low-density a-InGaZnO$_{4}$ (ρ = 4.75 g/cm³), O atom (bonded to 1 In, 2 Ga and 1 Zn; to 1 In and 2 Ga without the defect; 2.77 Å from the defect) at an O vacancy holding two H (charge +2; as one H on metal and a hydroxyl; the missing O was bonded to 2 In, 1 Ga and 1 Zn; nearest metals Zn at 2.0 Å, Ga at 2.1 Å, In at 2.6 Å, In at 2.7 Å and Ga at 3.3 Å) by LAK on r²SCAN geometries (remark: such values missed their lab check; a learned potential made the glass) => ¹⁷O quadrupole coupling constant (C_Q) 3.18 MHz
low quartz (SiO$_{2}$), iron substitutional on silicon (FeSi), charge 0, spin 2, about C2 symmetry, nucleus: Si with 4 O at 1.61 to 1.62 Å, 3.13 Å from the atom with the most spin, mean of 2 alike by DD-PBE0 on HSE06 geometries (remark: the isotropic part lacks core polarization) => ²⁹Si isotropic hf coupling (A$_{xx}$ + A$_{yy}$ + A$_{zz}$)/3 -5.63 MHz, anisotropic ²⁹Si hyperfine constant b (A∥ = a + 2b) -0.84 MHz